SrAg$_{2}$Se$_{2}$ [P$\bar{3}$m1] by PET-OMAD-S (machine-learned potential) (remark: without LO-TO splitting) => highest zone-center phonon 164 cm⁻¹